Computed values

r2SCAN run on amorphous indium zinc oxide with an atomic In:Zn ratio of 1:3, In atom (bonded to 5 O at 2.11 to 2.20 Å), no defects, quench #6 (remark: such values missed their lab check, which had only other elements; a learned potential made the glass) finished: quadrupole coupling C_Q of ¹¹⁵In = 169 MHz, field-gradient asymmetry η = 0.59
HSE06 on r²SCAN geometries run on amorphous In-Zn oxide (In:Zn = 5:1), In atom (bonded to 6 O; 3.45 Å from the defect) at interstitial H (charge +1; as a hydroxyl; nearest metals In at 2.6 Å, In at 2.6 Å, In at 2.6 Å, In at 2.8 Å and In at 3.4 Å) (remark: such values missed their lab check, which had only other elements; a learned potential made the glass) finished: quadrupole coupling C_Q of ¹¹⁵In = 172 MHz
LAK on r²SCAN geometries run on amorphous In-Ga-Zn oxide (In:Ga:Zn = 3:2:1), In atom (bonded to 6 O; 3.78 Å from the defect) at interstitial H (charge +1; as a hydroxyl; nearest metals In at 2.5 Å, Zn at 2.5 Å, Zn at 2.8 Å, In at 2.9 Å and In at 3.0 Å) (remark: such values missed their lab check, which had only other elements; a learned potential made the glass) finished: quadrupole coupling C_Q of ¹¹⁵In = 159 MHz
r2SCAN run on amorphous indium gallium oxide with an atomic In:Ga ratio of 1:1, In atom (bonded to 5 O at 2.09 to 2.20 Å), no defects, quench #6 (remark: such values missed their lab check, which had only other elements; a learned potential made the glass) finished: quadrupole coupling C_Q of ¹¹⁵In = 181 MHz, field-gradient asymmetry η = 0.42
r2SCAN run on amorphous indium gallium oxide with an atomic In:Ga ratio of 2:1, In atom (bonded to 5 O and 1 H; to 6 O without the defect; 2.20 Å from the defect) at an O vacancy holding two H (charge 0; as two H on metals; the missing O was bonded to 2 In and 2 Ga; nearest metals Ga at 2.0 Å, Ga at 2.0 Å, In at 2.6 Å, In at 2.6 Å and Ga at 3.5 Å) (remark: such values missed their lab check, which had only other elements; a learned potential made the glass) finished: quadrupole coupling C_Q of ¹¹⁵In = -233 MHz, field-gradient asymmetry η = 0.63
HSE06 on r²SCAN geometries run on amorphous 4:1:1 indium-gallium-zinc oxide, In atom (bonded to 5 O at 2.08 to 2.17 Å), no defects, quench #5 (remark: such values missed their lab check, which had only other elements; a learned potential made the glass) finished: quadrupole coupling C_Q of ¹¹⁵In = 390 MHz
r2SCAN run on amorphous indium gallium oxide with an atomic In:Ga ratio of 1:5, In atom (bonded to 5 O; 3.95 Å from the defect) at interstitial H (charge +1; as a hydroxyl; nearest metals Ga at 2.3 Å, Ga at 2.5 Å, In at 2.5 Å, Ga at 2.6 Å and Ga at 3.0 Å) (remark: such values missed their lab check, which had only other elements; a learned potential made the glass) finished: quadrupole coupling C_Q of ¹¹⁵In = 294 MHz, field-gradient asymmetry η = 0.23
HSE06 on r²SCAN geometries run on amorphous 1:4:1 indium-gallium-zinc oxide, In atom (bonded to 6 O at 2.16 to 2.47 Å), no defects, quench #4 (remark: such values missed their lab check, which had only other elements; a learned potential made the glass) finished: quadrupole coupling C_Q of ¹¹⁵In = 263 MHz
HSE06 on r²SCAN geometries run on amorphous 3:1:1 indium-gallium-zinc oxide, In atom (bonded to 6 O; 2.58 Å from the defect) at interstitial H (charge -1; as a hydroxyl; nearest metals Ga at 2.5 Å, In at 2.6 Å, In at 2.6 Å, Ga at 2.6 Å and In at 3.1 Å) (remark: such values missed their lab check, which had only other elements; a learned potential made the glass; metals trap two of the electrons, and in HSE06 such forms are almost never as stable as charge +1) finished: quadrupole coupling C_Q of ¹¹⁵In = -225 MHz
r2SCAN run on amorphous-phase In2O3, In atom (bonded to 5 O at 2.05 to 2.26 Å), no defects, quench #5 (remark: such values missed their lab check, which had only other elements; a learned potential made the glass) finished: quadrupole coupling C_Q of ¹¹⁵In = 209 MHz, field-gradient asymmetry η = 0.79
HSE06 on r²SCAN geometries run on amorphous In-Ga oxide (In:Ga = 3:1), In atom (bonded to 6 O at 2.08 to 2.60 Å), defect-free, quenched sample 5 (remark: such values missed their lab check, which had only other elements; a learned potential made the glass) finished: quadrupole coupling C_Q of ¹¹⁵In = -229 MHz
HSE06 on r²SCAN geometries run on amorphous indium gallium oxide with an atomic In:Ga ratio of 1:2, In atom (bonded to 6 O; to 5 O without the defect; 2.96 Å from the defect) at interstitial H (charge -1; as a hydroxyl; nearest metals Ga at 2.3 Å, Ga at 2.5 Å, Ga at 2.5 Å, Ga at 2.6 Å and In at 3.0 Å) (remark: such values missed their lab check, which had only other elements; a learned potential made the glass; metals trap two of the electrons, and in HSE06 such forms are almost never as stable as charge +1; includes a lasting rearrangement of the glass) finished: quadrupole coupling C_Q of ¹¹⁵In = -326 MHz
r2SCAN run on amorphous In-Ga-Zn oxide (In:Ga:Zn = 2:1:3), In atom (bonded to 5 O; to 6 O without the defect; 2.34 Å from the defect) at an O vacancy (charge 0; the missing O was bonded to 2 In, 1 Ga and 1 Zn; nearest metals In at 2.3 Å, In at 2.4 Å, Zn at 2.5 Å, Ga at 3.0 Å and Zn at 3.2 Å) (remark: such values missed their lab check, which had only other elements; a learned potential made the glass) finished: quadrupole coupling C_Q of ¹¹⁵In = -252 MHz, field-gradient asymmetry η = 0.81
r2SCAN run on amorphous 2:3:1 indium-gallium-zinc oxide, In atom (bonded to 5 O; to 6 O without the defect; 2.49 Å from the defect) at an O vacancy (charge 0; the missing O was bonded to 2 In and 1 Ga; nearest metals Ga at 1.5 Å, In at 2.4 Å, In at 2.5 Å, Zn at 2.9 Å and Ga at 2.9 Å) (remark: such values missed their lab check, which had only other elements; a learned potential made the glass) finished: quadrupole coupling C_Q of ¹¹⁵In = 144 MHz, field-gradient asymmetry η = 0.79
r2SCAN run on amorphous 10:1:1 indium-gallium-zinc oxide, In atom (bonded to 4 O; to 5 O without the defect; 3.29 Å from the defect) at interstitial H (charge -1; as a hydroxyl; nearest metals In at 2.4 Å, In at 2.5 Å, In at 2.7 Å, In at 2.9 Å and Ga at 3.2 Å) (remark: such values missed their lab check, which had only other elements; a learned potential made the glass; it may ionize in a larger cell; metals trap two of the electrons, and in HSE06 such forms are almost never as stable as charge +1; includes a lasting rearrangement of the glass) finished: quadrupole coupling C_Q of ¹¹⁵In = -234 MHz, field-gradient asymmetry η = 0.58
LAK on r²SCAN geometries run on amorphous-phase InGaZnO4, In atom (with a share of the trapped electrons; neighbours O at 2.10, 2.17, 2.21 and 2.33 Å; H at 1.93 Å; nearest metal In at 2.98 Å; 1.68 Å from the defect) at an O vacancy holding one H (charge -1; as H on metal; the missing O was bonded to 3 In; nearest metals In at 1.7 Å, In at 1.8 Å, In at 2.2 Å, Zn at 3.1 Å and In at 3.2 Å) (remark: such values missed their lab check, which had only other elements; a learned potential made the glass; it may ionize in a larger cell; metals trap two of the electrons, and in HSE06 such forms are almost never as stable as charge +1; the sign means little, as η is near 1) finished: quadrupole coupling C_Q of ¹¹⁵In = 222 MHz, field-gradient asymmetry η = 0.92
HSE06 on r²SCAN geometries run on amorphous In-Ga-Zn oxide (In:Ga:Zn = 2:1:1), In atom (bonded to 5 O; 3.61 Å from the defect) at an O vacancy holding one H (charge -1; as H on metal; the missing O was bonded to 1 In, 1 Ga and 1 Zn; nearest metals Ga at 1.5 Å, In at 1.8 Å, Zn at 2.1 Å, In at 3.6 Å and In at 3.6 Å) (remark: such values missed their lab check, which had only other elements; a learned potential made the glass; it may ionize in a larger cell; metals trap two of the electrons, and in HSE06 such forms are almost never as stable as charge +1) finished: quadrupole coupling C_Q of ¹¹⁵In = 322 MHz
LAK on r²SCAN geometries run on amorphous indium zinc oxide with an atomic In:Zn ratio of 1:1, In atom (bonded to 5 O; 3.98 Å from the defect) at an O vacancy (charge 0; the missing O was bonded to 1 In and 3 Zn; nearest metals In at 1.9 Å, Zn at 2.0 Å, Zn at 2.3 Å, Zn at 2.4 Å and In at 2.9 Å) (remark: such values missed their lab check, which had only other elements; a learned potential made the glass; it may ionize in a larger cell; the sign means little, as η is near 1) finished: quadrupole coupling C_Q of ¹¹⁵In = -132 MHz
r2SCAN run on amorphous In-Zn oxide (In:Zn = 1:2), In atom (bonded to 6 O; 2.94 Å from the defect) at interstitial H (charge -1; as H on metal; nearest metals Zn at 1.6 Å, Zn at 1.8 Å, Zn at 2.5 Å, In at 2.9 Å and Zn at 3.3 Å) (remark: such values missed their lab check, which had only other elements; a learned potential made the glass; usually not the lowest form at this charge) finished: quadrupole coupling C_Q of ¹¹⁵In = 226 MHz, field-gradient asymmetry η = 0.25
r2SCAN run on amorphous indium zinc oxide with an atomic In:Zn ratio of 2:1, In atom (bonded to 5 O; 2.45 Å from the defect) at an O vacancy (charge 0; the missing O was bonded to 3 In and 1 Zn; nearest metals Zn at 1.8 Å, In at 1.8 Å, In at 2.5 Å, In at 2.7 Å and Zn at 3.8 Å) (remark: such values missed their lab check, which had only other elements; a learned potential made the glass; the sign means little, as η is near 1) finished: quadrupole coupling C_Q of ¹¹⁵In = -280 MHz, field-gradient asymmetry η = 0.95
LAK on r²SCAN geometries run on amorphous In-Ga-Zn oxide (In:Ga:Zn = 5:1:3), In atom (bonded to 5 O; to 6 O without the defect; 1.85 Å from the defect) at an O vacancy (charge 0; the missing O was bonded to 4 In; nearest metals In at 1.8 Å, In at 1.9 Å, In at 1.9 Å, In at 3.6 Å and In at 3.7 Å) (remark: such values missed their lab check, which had only other elements; a learned potential made the glass) finished: quadrupole coupling C_Q of ¹¹⁵In = -241 MHz
LAK on r²SCAN geometries run on amorphous In-Zn oxide (In:Zn = 1:5), In atom (bonded to 5 O; 3.35 Å from the defect) at an O vacancy holding one H (charge +1; as H on metal; the missing O was bonded to 4 Zn; nearest metals Zn at 1.9 Å, Zn at 2.0 Å, Zn at 2.2 Å, Zn at 2.3 Å and Zn at 2.7 Å) (remark: such values missed their lab check, which had only other elements; a learned potential made the glass) finished: quadrupole coupling C_Q of ¹¹⁵In = -158 MHz
HSE06 on r²SCAN geometries run on amorphous In-Ga-Zn oxide (In:Ga:Zn = 1:1:2), In atom (bonded to 6 O; 3.65 Å from the defect) at an O vacancy holding one H (charge -1; as H on metal; the missing O was bonded to 1 In, 1 Ga and 2 Zn; nearest metals In at 1.7 Å, Zn at 2.1 Å, Zn at 2.2 Å, Ga at 2.6 Å and Ga at 3.5 Å) (remark: such values missed their lab check, which had only other elements; a learned potential made the glass; metals trap two of the electrons, and in HSE06 such forms are almost never as stable as charge +1) finished: quadrupole coupling C_Q of ¹¹⁵In = 187 MHz
LAK on r²SCAN geometries run on amorphous 1:3:6 indium-gallium-zinc oxide, In atom (bonded to 6 O; 3.37 Å from the defect) at interstitial H (charge +1; as a hydroxyl; nearest metals Ga at 2.4 Å, Ga at 2.5 Å, Zn at 2.8 Å, In at 3.4 Å and Zn at 3.5 Å) (remark: such values missed their lab check, which had only other elements; a learned potential made the glass) finished: quadrupole coupling C_Q of ¹¹⁵In = 103 MHz